Formula; System; Method; Remark; Result
otherwise H-terminated Si(001)-2×1; band of the symmetric Si-H stretch of SiH3 bonded to Ge (one mode per cell) at the reacting site after the step SiH3CH3(g) → SiH3* + CH3* (at the two atoms of one dimer (bare Si and bare Ge)), lateral cell size 2.4 nm²; rev-vdW-DF2; the product may have lower forms; harmonic frequency 2126 cm-1
α-cristobalite SiO₂(101) slab bearing 4.9 single silanols (≡Si-OH) per square nanometer of surface; band of the scissor of CH2 bonded to C and Mo (one mode per cell) at the reacting site after the step O-MoCl4* + BEt3 → O-MoEtCl3* + BEt2Cl (earlier: MoCl5 binds at O-H and loses Cl as HCl), lateral cell size 1.6 nm²; rev-vdW-DF2; "such values missed their lab check in r2SCAN+rVV10; the product may have lower forms"; harmonic frequency 1404 cm-1
monoclinic zirconium(IV) oxide; defect pair of Sr substituting for Zr and Si substituting for Zr, charge -2, C1 symmetry, local vibrational mode: the 2nd highest of 3, mainly a stretch of O-Si; r2SCAN; "its lab check passed, but had no case like this; the structure may be metastable in r2SCAN"; "harmonic vibrational frequency 920 cm-1; harmonic wavenumber for ²⁸Si → ³⁰Si isotopic substitution at the Si atom of the defect 911 cm-1; ¹⁸O-labelled mode wavenumber in the harmonic approximation (label replacing one ¹⁶O at 1.63 Å from the Si of the defect) 892 cm-1"
bare amorphous InGaZnO4; gain peak (mostly the umbrella of CH3 bonded to Ga) in the infrared difference spectrum (after less before, reacting groups only, field normal to the surface, 20 cm-1 line width) of the step AlMe2* → AlMe* + Me* (earlier: AlMe3 monomer dissociates at its bond to Me), 1.2 nm² cell; r²SCAN+rVV10; "such values missed their lab check in r2SCAN+rVV10; one small patch, and a learned potential made the glass; the product may have lower forms"; harmonic frequency 1225 cm-1